First-principles data

Calculations on monoclinic Sr2Nb2O7 (strontium pyroniobate) (P21) with DFT (r2SCAN) yield a heat of formation of -3.2 eV/atom.
With DFT (r2SCAN), we obtain for tetragonal Sr3Zr2O7 (I4/mmm) a heat of formation of -3.5 eV/atom.
Calculations on tetragonal Li2BaSiTe4 (I-42m) with DFT (r2SCAN) yield a heat of formation of -1.1 eV/atom.
With DFT (r2SCAN), we obtain for TiVGaC (P-3m1) a heat of formation of -0.7 eV/atom.
Calculations on CaMgB2O5 (P21/c) with DFT (r2SCAN) yield a heat of formation of -3.0 eV/atom.
When HIO3 (P212121) is measured, the formation enthalpy is -230.1 kJ/mol (single crystal, 298 K). With DFT (r2SCAN), we obtain for alpha-hydrogen iodate a heat of formation of -0.5 eV/atom.
Calculations on monoclinic Na3YBr6 (sodium yttrium bromide) (P21/c) with r2SCAN+rVV10 yield a heat of formation of -1.9 eV/atom.
With DFT (r2SCAN), we obtain for trigonal SrBi2O6 (P-31m) a heat of formation of -1.5 eV/atom.
Calculations on cubic FeRh7 (Fm-3m) with DFT (r2SCAN) yield a heat of formation of -0.1 eV/atom.
Calculations on monoclinic LaGaTe2 (P21/m) with r2SCAN+rVV10 yield a heat of formation of -1.3 eV/atom.
Measurements on BiCl3 (phase not stated) find a formation enthalpy of -379.1 kJ/mol (298 K). Calculations on rhombohedral BiCl3 (bismuth(III) chloride) (R3m) with r2SCAN+rVV10 yield a heat of formation of -1.2 eV/atom.
Calculations on orthorhombic NiCuAl (Cmcm) with DFT (r2SCAN) yield a heat of formation of -0.4 eV/atom.